We ran PBEsol on SnPb5SeTe3S2 (Pm) and found that its mixing energy relative to SnPb5SeTe5 and SnPb5SeS5 in the Pm structure is 48.12 meV per atom.